Crystal; Space group; Theory; ΔH_mix relative to Sr2OI2 (Ibam) and Ba2OI2 (Ibam) [meV per atom]
BaSr3O2I4; No. 8; PBE; 2.682